Simulation summary

SevenNet-l3i5 (machine-learned potential) gives Al4Ni3Pt9 [Amm2] a heat of formation of -0.7 eV/atom.
DFT-PBEsol gives NaSbSeTe [R3m] a heat of formation of -0.5 eV/atom.
hybrid DFT (HSE06) gives Cu2GeHgSTe3 [Cm] (remark: doubtful: it includes the strain energy of another functional's geometry) a heat of formation of -0.2 eV/atom.
DFT-PBEsol gives Al2Ga2Sc [I4/mmm] a heat of formation of -0.3 eV/atom.
r2SCAN+D3(BJ)-ATM gives Ca6SO2I6 [P-31m] a heat of formation of -2.3 eV/atom.
MACE-MPA-0 (machine-learned potential) predicts that IrRhW6 [Pm-3] has a heat of formation of 0.0 eV/atom.
MS-B86bl gives cubic perovskite barium metaplumbate a heat of formation of -1.6 eV/atom.
DFT (r2SCAN) predicts that Ga2Al2Te5Se [P1] has a heat of formation of -0.5 eV/atom.
SevenNet-0 (machine-learned potential) predicts that ordered Hf0.5Zr0.5VCN [C2/m] has a heat of formation of -0.9 eV/atom.
PET-MAD-S 1.6 (machine-learned potential) gives C3Ge5Si7Ta [R3m] a heat of formation of 0.3 eV/atom.
AM05 gives MoRb4S4 [P-43m] a heat of formation of -0.9 eV/atom.
RPA@PBEsol gives FeGa [Pm-3m] (remark: doubtful: it includes the strain energy of another functional's geometry) a heat of formation of -0.1 eV/atom.